At the GW (G0W0@r2SCAN) level, MgHgSi$_2$P$_4$ (No. 82) shows a computed bandgap energy of 2.3 eV.
According to DFT (r2SCAN), Ti2Nb4C3Sb3 (C2/c) has a computed bandgap energy of 0.0 eV.
At the hybrid DFT (HSE06) level, NaRhO(AsO$_4$) (No. 15) shows a computed bandgap energy of 0.0 eV.
At the hybrid DFT (HSE06) level, RbLiZrS3 (Cmcm) shows a computed bandgap energy of 2.2 eV.